Within DFT-PBEsol, a (100)-oriented CaAg2Zn2 surface [I4/mmm] (8.3 Å thick layer) (remark: doubtful) is found to have a DOS near E_F (about ±0.2 eV) of 0.480 states/eV per atom.